Simulation summary

CdHg2ZnTe3S in Cm | DFT (r2SCAN) | density 6.636 g/cm³ | mean distance to the nearest neighbour 2.605 Å | lattice constant a 14.80 Å | lattice constant b 4.449 Å | lattice constant c 7.676 Å | β of the conventional cell 100.2 °
Nb2VAu2 in #139 | hybrid DFT (HSE06) (remark: without LO-TO splitting) | highest zone-center phonon 290 cm⁻¹
wurtzite ZnO in P63mc, +1.6% biaxial strain in the (11-20) plane | hybrid DFT (HSE06) | calculated smallest direct gap 2.240 eV; vs experiment: unstrained ZnO (hexagonal, P63mc): band gap = 3.35 eV
Pb3Ge2S2Se3 in R3m | r2SCAN+rVV10 | volume 25 Å³ per atom